Relaxed structures from a DFT study of a Ga dangling bond (backed by three As) near the interface of Al2O3 on In0.5Ga0.5As(110)

They can include metastable forms and reference structures, such as a clean host or a free molecule. Learned potentials proposed many of the starting structures, and made any amorphous part.

A reaction's end (Al60As54FGa30H4In24O90, net moment 1 μB), relaxed in r2SCAN:
263
Lattice="11.849 0 0 0 12.4576 0 0.4713 -0.3127 30.4117" pbc="T T T"
H 6.159 5.806 0.008
As 1.632 4.145 0.145
As 1.541 8.318 0.196
As 7.351 8.459 0.167
As 1.619 0.026 0.311
As 7.24 4.776 0.317
Ga 9.224 1.837 0.53
Ga 2.927 6.273 0.596
Ga 8.863 6.656 0.624
Ga 8.93 10.156 0.734
As 7.699 12.337 0.737
Ga 2.706 10.351 0.837
Ga 2.761 2.126 0.876
H 8.554 0.062 1.986
In 0.197 4.159 2.362
In 6.046 8.276 2.443
As 10.379 6.226 2.514
In 0.203 8.268 2.46
In 0.183 12.405 2.516
As 4.435 2.121 2.643
In 5.985 4.224 2.583
As 4.368 6.262 2.625
As 4.378 10.303 2.618
As 10.484 2.064 2.672
As 10.428 10.319 2.652
In 5.865 12.416 2.673
As 7.648 4.133 4.604
As 1.672 4.168 4.58
Ga 9.008 6.224 4.614
As 1.68 8.281 4.637
As 7.611 8.278 4.574
As 1.718 -0.02 4.65
As 7.591 -0.029 4.667
Ga 8.989 2.039 4.665
Ga 3.04 2.093 4.71
Ga 3.062 6.232 4.69
Ga 3.048 10.344 4.706
Ga 8.979 10.35 4.661
In 11.947 -0.022 6.709
As 10.344 2.047 6.736
In 6.05 4.127 6.709
In 11.942 4.126 6.675
As 4.438 6.193 6.731
As 10.34 6.197 6.705
In 6.045 8.26 6.689
In 11.922 8.281 6.699
As 4.45 10.342 6.727
As 10.339 10.365 6.718
In 6.025 -0.019 6.772
As 4.428 2.063 6.759
As 1.699 -0.035 8.786
As 7.627 -0.026 8.84
Ga 8.998 2.044 8.822
Ga 3.05 2.054 8.828
As 1.677 4.12 8.777
As 7.632 4.113 8.806
Ga 3.052 6.192 8.777
Ga 8.998 6.189 8.8
As 1.686 8.269 8.767
As 7.642 8.265 8.774
Ga 3.061 10.341 8.769
Ga 8.988 10.356 8.786
As 4.44 6.173 10.815
In 6.039 8.241 10.85
As 4.464 10.33 10.791
As 10.345 10.342 10.842
In 6.019 -0.024 10.917
In 11.96 -0.04 10.875
As 4.418 2.037 10.904
As 10.352 2.035 10.899
In 6.035 4.1 10.895
In 11.964 4.098 10.892
As 10.365 6.177 10.882
In 11.958 8.267 10.867
As 1.75 -0.086 12.929
Ga 3.099 6.173 12.873
As 1.747 8.258 12.911
Ga 3.149 10.322 12.86
Ga 8.903 10.354 12.851
As 7.577 -0.012 13.016
Ga 3.102 2.006 13.017
Ga 8.969 2.032 12.972
As 1.754 4.092 12.951
As 7.596 4.112 13.01
Ga 8.988 6.172 12.955
As 7.605 8.229 12.95
In 11.844 -0.119 14.868
In 11.941 8.322 14.95
As 10.257 10.285 14.857
As 4.571 10.384 14.869
As 10.446 2.042 14.972
In 12.036 4.092 15.04
As 4.372 6.158 14.98
As 10.431 6.166 14.989
In 5.998 8.207 15.042
In 5.997 4.082 15.128
As 4.449 1.992 15.151
In 6.228 -0.014 15.314
Ga 2.613 6.446 16.695
Ga 3.023 10.308 16.735
As 1.606 -0.099 16.92
Ga 8.918 10.255 16.927
Ga 2.802 2.017 17.015
As 7.919 3.829 16.98
Ga 9.021 6.014 17.002
As 7.574 8.049 17.165
As 1.386 8.48 17.153
Ga 9.587 1.767 17.295
As 1.501 4.246 17.317
As 7.812 -0.025 17.444
H 3.993 10.436 17.981
H 7.169 3.986 18.287
O 3.59 6.611 18.332
O 10.335 9.958 18.278
O 10.816 2.785 18.445
O 3.416 1.418 18.887
O 9.981 5.509 18.851
O 10.479 0.449 19.036
O 4.987 4.034 19.127
Al 11.35 4.402 19.076
Al 10.994 11.309 19.198
Al 2.119 0.108 19.28
Al 3.796 5.25 19.404
Al 3.873 7.812 19.585
Al 7.047 8.402 19.613
O 5.172 8.993 19.573
Al 9.75 9.064 19.715
O 8.057 9.832 19.674
O 0.803 11.145 19.723
O 8.771 7.622 19.874
Al 11.188 1.784 19.953
Al 4.038 2.647 19.984
O 6.281 11.527 20.059
O 2.783 4.042 20.227
O 3.211 11.251 20.248
O 1.128 1.328 20.265
Al 9.011 5.989 20.251
Al 4.866 10.581 20.321
O 5.956 2.261 20.39
Al 6.253 3.978 20.381
O 0.724 5.672 20.405
O 2.309 8.335 20.352
O 7.358 5.348 20.538
O 4.531 6.463 20.528
Al 1.897 10.077 20.535
Al 6.338 0.639 20.744
O 10.978 3.568 20.729
O 11.295 8.505 20.659
O 10.078 10.704 20.758
Al 8.11 11.153 20.757
Al 0.799 7.361 20.896
O 8.068 0.478 21.1
O 6.7 7.904 21.389
Al 1.66 4.572 21.486
Al 5.95 6.274 21.613
O 10.701 1.145 21.686
O 3.572 2.108 21.672
Al 1.88 1.747 21.794
O 5.442 4.452 21.903
O 9.843 5.888 21.866
Al 11.186 9.912 21.969
O 5.278 0.382 22.074
O 4.988 10.154 22.094
Al 9.042 1.35 22.223
Al 10.236 4.156 22.233
O 1.196 9.932 22.15
O 7.769 10.433 22.386
O 1.154 3.157 22.525
Al 6.455 9.212 22.543
O 8.779 3.085 22.581
O 2.624 5.401 22.706
O 0.576 7.045 22.707
O 1.444 0.458 22.958
Al 4.848 1.941 22.995
Al 10.636 7.112 23
Al 11.499 0.377 23.06
O 5.207 6.542 23.184
O 10.426 8.841 23.176
Al 4.778 11.574 23.232
Al 4.315 4.986 23.327
O 11.047 11.201 23.296
O 8.952 0.392 23.712
O 11.147 4.343 23.72
Al 1.982 9.628 23.709
O 2.901 8.142 23.817
O 6.475 1.936 23.895
Al 1.968 6.58 23.914
Al 7.973 11.336 23.932
O 4.113 0.694 24.145
Al 7.65 3.252 24.08
O 4.299 3.384 24.053
O 3.231 10.85 24.128
O 6.127 8.704 24.179
O 6.281 11.652 24.187
Al 0.482 2.952 24.308
O 11.206 1.504 24.378
Al 4.527 7.6 24.409
Al 2.375 0.539 24.483
O 7.049 4.756 24.552
O 10.133 6.673 24.622
Al 10.73 9.998 24.597
O 3.576 5.989 24.907
O 0.706 9.634 24.9
O 2.085 2.211 24.96
O 8.879 10.234 24.951
Al 9.523 1.225 25.237
Al 6.03 0.633 25.273
O 8.86 2.87 25.335
Al 11.233 5.293 25.264
O 0.903 6.355 25.384
Al 3.714 2.778 25.595
O 12.085 3.797 25.868
Al 6.563 8.471 25.892
O 2.08 -0.235 26.026
O 7.74 0.451 25.979
Al 3.35 10.987 25.967
O 7.538 6.981 26.058
O 4.844 8.095 26.139
Al 6.896 5.266 26.19
Al 9.287 7.001 26.155
O 5.023 1.76 26.334
O 4.957 11.434 26.301
O 10.792 10.29 26.377
Al 3.791 5.573 26.648
Al 0.689 9.893 26.749
O 2.985 3.958 26.752
O 10.205 5.616 26.768
O 2.554 9.653 26.796
Al 8.986 10.068 26.777
O 10.103 1.386 26.895
O 5.393 5.262 26.93
O 7.146 9.782 26.912
Al 9.015 3.012 27.146
Al 1.189 6.778 27.126
Al 1.321 3.639 27.262
O 9.463 8.344 27.279
O 7.758 4.269 27.406
O 2.902 6.925 27.424
Al 3.762 8.513 27.527
O 12.162 8.238 27.57
Al 5.775 10.699 27.69
Al 1.777 0.275 27.803
Al 7.94 0.323 27.75
O 0.967 1.938 27.816
O 0.567 11.376 27.931
O 0.741 5.245 27.954
O 9.092 11.436 27.962
Al 4.964 1.151 28.075
O 3.41 0.469 28.244
O 6.3 -0.157 28.3
Al 11.111 1.818 28.258
O 8.051 1.987 28.294
O 10.417 3.474 28.334
Al 10.857 5.182 28.361
O 4.749 9.554 28.477
Al 10.681 8.238 28.614
Al 6.9 3.313 28.746
Al 10.775 11.404 28.706
O 5.407 2.531 28.996
O 10.506 6.595 29.348
O 10.823 0.583 29.457
O 10.605 9.789 29.483
F 4.568 6.084 29.614

A reaction's end (Al60As54FGa30H4In24O90, net moment 1 μB), relaxed in r2SCAN:
263
Lattice="11.849 0 0 0 12.4576 0 0.4713 -0.3127 30.4117" pbc="T T T"
As 1.637 4.215 0.218
As 1.581 8.378 0.218
As 7.312 8.425 0.198
As 1.627 0.119 0.313
As 7.595 4.385 0.427
Ga 9.107 2.344 0.62
Ga 8.798 6.551 0.608
Ga 8.883 10.247 0.604
As 7.811 0.077 0.711
Ga 2.806 2.186 0.938
Ga 2.709 6.317 0.945
Ga 2.724 10.457 0.879
H 8.694 0.156 1.94
In 0.104 0.059 2.466
In 0.16 4.242 2.454
In 6.047 4.263 2.541
As 10.352 6.316 2.527
In 0.159 8.36 2.481
In 6.048 8.383 2.5
In 5.959 0.032 2.591
As 4.399 10.413 2.643
As 10.372 10.393 2.574
As 4.478 2.175 2.685
As 10.424 2.18 2.71
As 4.431 6.316 2.662
As 1.671 0.054 4.616
As 1.687 4.231 4.62
As 7.631 4.213 4.636
Ga 9.003 6.286 4.638
As 1.685 8.352 4.629
As 7.622 8.354 4.605
Ga 8.983 10.436 4.645
As 7.603 0.054 4.663
Ga 3.041 2.139 4.723
Ga 8.996 2.132 4.726
Ga 3.063 6.292 4.73
Ga 3.032 10.44 4.711
In 11.949 0.043 6.713
In 6.039 4.186 6.732
In 11.944 4.185 6.711
As 10.345 6.259 6.721
In 6.039 8.339 6.708
In 11.929 8.342 6.703
As 4.437 10.415 6.731
As 10.345 10.426 6.707
In 6.034 0.04 6.764
As 4.425 2.115 6.774
As 10.348 2.11 6.789
As 4.442 6.263 6.759
As 1.695 0.018 8.794
As 7.625 0.025 8.843
Ga 3.052 2.102 8.845
As 1.684 4.173 8.802
As 7.627 4.164 8.824
Ga 3.047 6.249 8.801
Ga 8.995 6.24 8.812
As 1.683 8.326 8.777
As 7.643 8.321 8.784
Ga 3.058 10.397 8.781
Ga 8.991 10.41 8.783
Ga 8.997 2.095 8.858
As 4.441 6.218 10.831
As 4.463 10.371 10.8
As 10.342 10.385 10.846
In 6.021 0.013 10.923
In 11.957 0.002 10.884
As 4.42 2.075 10.918
As 10.35 2.077 10.927
In 6.033 4.142 10.912
In 11.962 4.14 10.91
As 10.362 6.219 10.892
In 6.04 8.285 10.862
In 11.953 8.311 10.877
As 1.747 -0.057 12.937
Ga 3.095 6.206 12.886
As 1.743 8.291 12.92
Ga 3.146 10.353 12.868
Ga 8.902 10.385 12.861
As 7.574 0.017 13.026
Ga 3.101 2.034 13.029
Ga 8.965 2.061 12.991
As 1.755 4.122 12.964
As 7.593 4.142 13.025
Ga 8.986 6.202 12.967
As 7.605 8.26 12.96
In 11.841 -0.104 14.876
As 10.252 10.302 14.871
As 4.57 10.404 14.874
As 10.444 2.058 14.981
In 12.032 4.108 15.05
As 4.367 6.179 14.99
As 10.433 6.186 14.998
In 5.995 8.227 15.049
In 11.942 8.345 14.965
In 5.988 4.101 15.138
As 4.445 2.007 15.163
In 6.228 0.004 15.326
Ga 2.605 6.448 16.704
Ga 3.03 10.32 16.745
As 1.598 -0.101 16.928
Ga 8.916 10.26 16.947
Ga 2.795 2.013 17.025
As 7.913 3.838 16.983
Ga 9.019 6.021 17.005
As 7.569 8.058 17.169
As 1.393 8.49 17.167
Ga 9.578 1.774 17.296
As 1.495 4.245 17.325
As 7.808 -0.017 17.459
H 4.008 10.46 17.984
H 7.164 3.998 18.29
O 3.583 6.597 18.339
O 10.33 9.946 18.299
O 10.815 2.769 18.448
O 3.408 1.402 18.891
O 9.979 5.499 18.851
O 10.47 0.431 19.053
O 4.986 4.015 19.132
Al 11.343 4.388 19.082
Al 10.987 11.294 19.225
Al 2.111 0.09 19.289
Al 3.795 5.233 19.405
Al 3.864 7.796 19.595
Al 7.04 8.394 19.619
O 5.162 8.976 19.576
Al 9.745 9.048 19.734
O 8.057 9.82 19.694
O 0.799 11.126 19.737
O 8.761 7.607 19.869
Al 11.179 1.768 19.961
Al 4.032 2.628 19.989
O 6.278 11.502 20.068
O 2.78 4.025 20.227
Al 9.003 5.974 20.248
O 1.119 1.309 20.272
Al 4.859 10.563 20.328
O 3.202 11.232 20.259
O 5.948 2.24 20.397
Al 6.251 3.957 20.387
O 0.716 5.649 20.412
O 2.299 8.316 20.365
O 7.352 5.332 20.537
O 4.526 6.445 20.531
Al 1.889 10.06 20.556
O 10.958 3.55 20.73
O 11.278 8.478 20.689
Al 6.326 0.617 20.751
O 10.079 10.687 20.786
Al 8.107 11.136 20.783
Al 0.791 7.338 20.906
O 8.055 0.461 21.111
O 6.696 7.89 21.393
Al 1.659 4.549 21.489
Al 5.945 6.259 21.612
O 10.688 1.131 21.694
O 3.562 2.088 21.673
Al 1.874 1.717 21.802
O 5.444 4.435 21.908
O 9.832 5.877 21.863
Al 11.177 9.891 22.006
O 5.25 0.351 22.068
O 4.98 10.126 22.099
Al 9.027 1.342 22.228
Al 10.215 4.142 22.231
O 1.188 9.907 22.172
O 7.774 10.408 22.408
O 1.15 3.132 22.521
O 8.754 3.077 22.586
Al 6.451 9.196 22.552
O 2.625 5.378 22.707
O 0.572 7.022 22.715
O 1.431 0.43 22.965
Al 4.835 1.91 22.997
Al 10.63 7.098 22.998
Al 11.482 0.36 23.069
O 5.202 6.524 23.183
O 10.431 8.824 23.219
Al 4.766 11.546 23.234
Al 4.322 4.958 23.33
O 11.053 11.182 23.334
O 8.95 0.375 23.708
O 11.142 4.32 23.703
Al 1.974 9.598 23.731
O 2.895 8.112 23.832
O 6.458 1.901 23.883
Al 1.964 6.55 23.912
O 4.277 3.352 24.047
Al 7.973 11.326 23.956
Al 7.609 3.23 24.089
O 3.219 10.826 24.138
O 4.105 0.67 24.154
O 6.116 8.682 24.187
O 6.274 11.622 24.173
Al 0.473 2.922 24.292
O 11.186 1.49 24.38
Al 4.523 7.571 24.418
Al 2.366 0.488 24.497
O 6.96 4.707 24.593
O 10.115 6.627 24.606
Al 10.742 9.993 24.65
O 3.587 5.952 24.906
O 0.696 9.596 24.931
O 2.066 2.166 24.958
O 8.906 10.234 24.977
Al 9.498 1.217 25.235
Al 11.229 5.262 25.248
Al 5.995 0.585 25.287
O 8.833 2.867 25.334
O 0.907 6.316 25.383
Al 3.696 2.727 25.584
O 12.071 3.767 25.843
Al 6.558 8.43 25.89
O 7.725 0.419 25.956
Al 3.36 10.943 25.989
O 7.517 6.933 26.06
Al 9.268 6.943 26.134
O 2.099 12.186 26.05
Al 6.856 5.227 26.233
O 4.86 8.025 26.158
O 5.026 1.758 26.34
O 4.966 11.453 26.27
O 10.813 10.289 26.471
Al 3.78 5.516 26.629
O 2.964 3.912 26.737
O 10.214 5.587 26.756
O 2.607 9.548 26.765
Al 0.752 9.807 26.775
Al 8.956 10.027 26.787
O 10.057 1.358 26.895
O 7.124 9.745 26.905
O 5.367 5.212 27.018
Al 9.006 2.999 27.146
Al 1.202 6.709 27.131
Al 1.293 3.575 27.228
O 9.451 8.297 27.239
O 7.772 4.288 27.447
O 2.912 6.852 27.455
O 12.168 8.162 27.579
Al 3.824 8.438 27.582
Al 7.965 0.32 27.732
Al 5.784 10.734 27.665
O 0.952 1.905 27.825
Al 1.784 0.233 27.851
O 9.043 11.383 27.944
O 0.737 5.181 27.956
O 0.711 11.22 27.953
Al 4.977 1.183 28.091
O 6.308 -0.137 28.285
O 3.426 0.488 28.251
Al 11.081 1.739 28.296
O 8.017 1.986 28.27
O 10.418 3.433 28.302
Al 10.849 5.134 28.351
O 4.729 9.635 28.454
Al 10.819 11.297 28.522
Al 10.659 8.171 28.581
Al 6.921 3.329 28.799
O 5.41 2.562 29.029
F 5.044 7.134 29.089
O 10.934 0.382 29.311
O 10.465 6.543 29.34
H 5.79 7.628 29.437
O 10.567 9.726 29.422

A reaction's end (Al60As54FGa30H4In24O90, net moment 1 μB), relaxed in r2SCAN:
263
Lattice="11.849 0 0 0 12.4576 0 0.4713 -0.3127 30.4117" pbc="T T T"
As 1.636 4.213 0.149
As 7.338 8.294 0.182
As 1.573 0.128 0.344
As 7.8 4.165 0.402
As 2.035 8.499 0.467
Ga 3.087 6.194 0.567
Ga 3.232 10.797 0.628
Ga 9.044 1.921 0.656
Ga 8.875 6.479 0.665
Ga 8.923 10.048 0.732
As 7.706 12.296 0.824
Ga 2.752 2.19 0.868
H 8.542 12.322 2.089
In 0.203 4.186 2.375
In 0.169 -0.025 2.518
In 6.134 4.175 2.489
As 10.457 6.285 2.543
In 0.299 8.33 2.453
In 6.06 8.305 2.484
As 4.461 2.143 2.62
As 10.465 2.089 2.639
As 4.483 6.212 2.614
As 10.443 10.313 2.64
In 5.845 12.405 2.745
As 4.363 10.289 2.78
As 1.693 4.148 4.581
As 7.67 4.165 4.622
Ga 9.053 6.242 4.631
As 7.642 8.289 4.6
As 1.721 -0.021 4.653
As 7.626 -0.004 4.698
Ga 3.071 2.084 4.696
Ga 9.006 2.08 4.667
Ga 3.116 6.184 4.671
As 1.73 8.247 4.666
Ga 9.006 10.358 4.674
Ga 3.047 10.34 4.805
In 0.121 -0.008 6.72
As 10.364 2.056 6.739
In 0.121 4.128 6.684
In 6.069 4.131 6.717
As 4.459 6.193 6.735
As 10.362 6.193 6.731
In 6.062 8.266 6.704
In 11.945 8.268 6.712
As 10.374 10.366 6.726
In 6.05 -0.012 6.795
As 4.449 2.064 6.758
As 4.471 10.35 6.795
As 1.715 -0.028 8.802
Ga 9.016 2.049 8.826
Ga 3.071 2.056 8.831
As 1.699 4.122 8.786
As 7.645 4.114 8.819
Ga 3.067 6.196 8.782
Ga 9.011 6.188 8.818
As 1.705 8.274 8.783
As 7.66 8.267 8.787
Ga 3.075 10.347 8.817
Ga 9.011 10.356 8.79
As 7.652 -0.024 8.858
As 4.455 6.176 10.82
As 4.48 10.334 10.827
As 10.36 10.345 10.85
In 6.035 -0.02 10.929
In 11.971 -0.033 10.885
As 4.432 2.039 10.912
As 10.363 2.041 10.909
In 6.048 4.101 10.906
In 11.979 4.1 10.897
As 10.377 6.177 10.896
In 6.053 8.243 10.86
In 11.967 8.268 10.878
As 1.758 -0.084 12.94
Ga 3.109 6.174 12.877
As 1.757 8.259 12.92
Ga 3.156 10.325 12.884
Ga 8.912 10.357 12.855
As 7.588 -0.009 13.028
Ga 3.111 2.008 13.023
Ga 8.978 2.036 12.985
As 1.763 4.094 12.958
As 7.603 4.114 13.023
Ga 8.996 6.172 12.967
As 7.616 8.232 12.959
In 11.848 -0.117 14.873
As 10.262 10.285 14.861
As 4.577 10.386 14.889
As 10.449 2.042 14.989
In 12.04 4.091 15.044
As 4.378 6.159 14.984
As 10.433 6.164 15.001
In 6.002 8.208 15.046
In 11.941 8.321 14.953
In 6.004 4.083 15.142
As 4.452 1.995 15.159
In 6.23 -0.009 15.321
Ga 2.613 6.448 16.692
Ga 3.023 10.313 16.748
As 1.605 -0.096 16.925
Ga 8.912 10.253 16.924
Ga 2.8 2.021 17.02
As 7.922 3.818 16.994
Ga 9.016 6.008 17.009
As 7.572 8.047 17.169
As 1.387 8.482 17.155
Ga 9.606 1.747 17.322
As 1.502 4.251 17.318
As 7.811 -0.03 17.447
H 3.988 10.445 17.997
H 7.165 3.984 18.298
O 3.582 6.614 18.333
O 10.326 9.964 18.278
O 10.824 2.801 18.458
O 3.405 1.42 18.892
O 9.973 5.516 18.856
O 10.482 0.465 19.02
O 4.969 4.036 19.125
Al 11.352 4.423 19.09
Al 10.981 11.318 19.197
Al 2.109 0.112 19.287
Al 3.78 5.252 19.403
Al 3.861 7.814 19.587
Al 7.034 8.407 19.614
O 5.159 8.995 19.574
Al 9.736 9.072 19.714
O 8.043 9.838 19.674
O 0.788 11.151 19.727
O 8.759 7.63 19.878
Al 11.189 1.796 19.959
Al 4.024 2.65 19.988
O 6.264 11.532 20.062
O 2.762 4.043 20.224
O 1.122 1.331 20.277
Al 8.994 5.994 20.25
Al 4.85 10.584 20.32
O 3.194 11.255 20.252
O 5.941 2.26 20.381
Al 6.239 3.977 20.373
O 0.7 5.675 20.388
O 2.294 8.336 20.351
O 7.341 5.351 20.537
O 4.516 6.463 20.529
Al 1.881 10.079 20.537
O 10.978 3.578 20.742
O 11.284 8.516 20.652
Al 6.317 0.643 20.752
O 10.065 10.717 20.753
Al 8.093 11.162 20.755
Al 0.781 7.364 20.888
O 8.052 0.488 21.093
O 6.684 7.907 21.388
Al 1.631 4.569 21.476
Al 5.939 6.27 21.607
O 10.689 1.148 21.679
O 3.561 2.118 21.679
Al 1.873 1.748 21.808
O 5.423 4.445 21.895
O 9.823 5.894 21.864
Al 11.175 9.922 21.965
O 5.254 0.387 22.08
O 4.968 10.158 22.094
Al 9.029 1.356 22.214
Al 10.217 4.164 22.237
O 1.184 9.937 22.152
O 7.755 10.446 22.384
O 1.142 3.159 22.532
Al 6.445 9.224 22.536
O 8.765 3.088 22.581
O 2.598 5.41 22.684
O 0.552 7.043 22.696
O 1.431 0.464 22.973
Al 4.832 1.944 23.008
Al 10.614 7.12 22.995
Al 11.484 0.386 23.06
O 5.195 6.523 23.178
O 10.416 8.849 23.168
Al 4.756 11.576 23.236
Al 4.282 4.981 23.308
O 11.042 11.208 23.293
O 8.943 0.399 23.701
O 11.132 4.354 23.719
Al 1.966 9.639 23.715
O 2.881 8.148 23.792
O 6.456 1.939 23.901
Al 1.943 6.585 23.901
Al 7.957 11.35 23.937
Al 7.632 3.252 24.082
O 4.279 3.39 24.057
O 3.211 10.861 24.147
O 4.093 0.7 24.161
O 6.114 8.704 24.163
O 6.26 11.651 24.182
Al 0.468 2.96 24.31
O 11.189 1.516 24.375
Al 4.508 7.598 24.37
Al 2.351 0.544 24.508
O 7.071 4.768 24.559
O 10.107 6.682 24.616
Al 10.722 10.003 24.592
O 3.525 5.989 24.882
O 0.694 9.636 24.911
O 8.878 10.246 24.94
O 2.068 2.218 24.974
Al 9.506 1.227 25.232
Al 5.996 0.616 25.288
O 8.839 2.872 25.341
Al 11.21 5.304 25.261
O 0.873 6.379 25.382
Al 3.704 2.784 25.606
O 12.065 3.809 25.866
Al 6.532 8.476 25.883
O 7.734 0.428 25.952
Al 3.333 11.012 25.99
O 2.048 -0.227 26.058
O 7.512 6.991 26.067
Al 9.26 7.011 26.147
O 4.813 8.058 26.083
Al 6.882 5.27 26.196
O 5.019 1.777 26.349
O 4.948 11.464 26.294
O 10.78 10.294 26.37
Al 3.757 5.575 26.617
O 2.957 3.963 26.754
O 10.185 5.633 26.764
O 2.526 9.672 26.809
Al 0.661 9.926 26.771
Al 8.981 10.083 26.766
O 10.082 1.371 26.891
O 5.356 5.247 26.876
O 7.144 9.799 26.878
Al 8.981 3.029 27.143
Al 1.159 6.788 27.123
Al 1.295 3.646 27.262
O 9.45 8.352 27.271
O 7.738 4.302 27.448
O 2.877 6.919 27.432
Al 3.743 8.497 27.451
O 12.168 8.257 27.631
Al 7.939 0.328 27.722
Al 5.777 10.71 27.676
O 0.94 1.954 27.844
Al 1.762 0.294 27.862
O 0.718 5.255 27.951
O 0.505 11.422 27.981
O 9.079 11.436 27.978
Al 4.972 1.176 28.097
O 3.414 0.487 28.242
O 6.304 -0.143 28.279
Al 11.077 1.826 28.252
O 8.019 1.988 28.257
O 10.399 3.481 28.311
O 4.794 9.477 28.348
Al 10.833 5.191 28.357
Al 10.642 8.241 28.614
Al 6.918 3.335 28.816
Al 10.722 11.457 28.793
O 5.417 2.548 29.037
O 10.505 6.599 29.358
O 10.68 0.683 29.513
O 10.585 9.789 29.502
F 4.758 5.882 29.624
H 5.014 10.879 30.3
